First-principles data

RPA on RPBE's orbitals, for r²SCAN+rVV10's lowest face run on Ti3AlC (Pm-3m) finished: surface energy γ (RPA) = 2.18 J/m²
RPA on RPBE's orbitals, for r²SCAN's lowest face run on cubic BaSnO3 finished: surface energy γ (RPA) = 1.34 J/m²
RPA on RPBE's orbitals, for r²SCAN's lowest face run on MoP2 (Cmc21) finished: surface energy γ (RPA) = 1.72 J/m²
RPA on RPBE's orbitals, for r²SCAN's lowest face run on antiperovskite Sc3AlN finished: surface energy γ (RPA) = 1.60 J/m²
RPA on RPBE's orbitals, for r²SCAN's lowest face run on LiPdAl2 (Fm-3m) finished: surface energy γ (RPA) = 1.30 J/m²
RPA on RPBE's orbitals, for r²SCAN's lowest face run on ZnBeSi2N4 (I-4) finished: surface energy γ (RPA) = 2.52 J/m²
RPA on RPBE's orbitals, for r²SCAN's lowest face run on rock-salt TmP finished: surface energy γ (RPA) = 0.98 J/m²
RPA on RPBE's orbitals, for r²SCAN's lowest face run on LiNi2Ga (I4/mmm) finished: surface energy γ (RPA) = 1.56 J/m²
RPA on RPBE's orbitals, for r²SCAN+rVV10's lowest face run on Na2TiTeO6 (R3) finished: surface energy γ (RPA) = 0.45 J/m²
RPA on RPBE's orbitals, for r²SCAN+rVV10's lowest face run on α-AgAlO2 finished: surface energy γ (RPA) = 1.01 J/m²
RPA on RPBE's orbitals, for r²SCAN+rVV10's lowest face run on CaHfN2 (R-3m) finished: surface energy γ (RPA) = 1.24 J/m²
RPA on RPBE's orbitals, for r²SCAN's lowest face run on β-ThSi2 finished: surface energy γ (RPA) = 1.11 J/m²